First-principles data

r2SCAN+D3(BJ) predicts that monoclinic C2H10BN [P21/c, No. 14] (pressure: 1.5 GPa) (remark: doubtful) has a hole mass (harmonic mean over directions) of 2.828 m_e. PBEsol gives LaAg6Si2 [P4/mmm] a lowest optical phonon at the zone centre (negative if imaginary) of 82.49 cm⁻¹. r2SCAN gives rhombohedral Al2Ga3N4P [R3m, No. 160] (+2.4% axial strain in the [0001] direction) a mean transverse strain of -0.442 %. PBEsol gives tetragonal Ga5Co4Rh [P4/mmm, No. 123] (-1% axial strain in the [001] direction) a lattice constant a of 2.899 Å, a lattice constant c of 14.09 Å, a density of 9.643 g/cm³, a mean distance to the nearest neighbour of 2.474 Å, a shortest distance from Ga to its first shell of neighbours of 2.459 Å and a longest distance from Ga to its first shell of neighbours of 3.099 Å. LDA gives tetragonal ordered Mg0.5Cd0.5S [P-4m2, No. 115] a calculated smallest direct gap of 1.871 eV. PBEsol+DMFT gives Ru3Ag2Mn7 [P3m1] a calculated band gap of 0.00 eV. BLYP predicts that FeSnPb [Ima2] (spins alternating (110) planes) has a net moment of 0.00 μB per atom. SevenNet-l3i5 (machine-learned potential) predicts that rhombohedral AgCo3Ir [R3m, No. 160] has a bulk modulus of 188 GPa. revPBE0 predicts that Pb3Mg3SSe5 [P3m1] has a calculated band gap of 1.60 eV. PBEsol gives tetragonal GaCuSiTe4 [I-4, No. 82] a volume of 28.4 Å³ per atom. HISS predicts that C10H12P2O8S2 [P-1] has a calculated band gap of 4.52 eV. PBEsol predicts that orthorhombic Cu2TlCsBr4 [I222, No. 23] has a volume of 33.3 Å³ per atom. LDA (VWN) predicts that tetragonal BiZrTi [P4/nmm, No. 129] has a density of states within about 0.2 eV of the Fermi level of 1.353 states/eV per atom. r2SCAN predicts that La3Ag3Bi4 [I-43d] has a hole mass (harmonic mean over directions) of 0.457 m_e. PBEsol+D3 gives trigonal InGa5P4Sb2 [P3m1, No. 156] an energy of formation of -0.21 eV per atom. MACE-MPA-0 (machine-learned potential) gives monoclinic Pd4InCo [Pm, No. 6] (remark: without LO-TO splitting) a top optical phonon of 207 cm⁻¹.